Simulation summary

Task: estimate the SevenNet-l3i5 (machine-learned potential) result for a (010)-oriented surface of Cu2GeSe3 (Cmc21) (10.1 Å slab).
Answer: surface energy γ 0.22 J/m2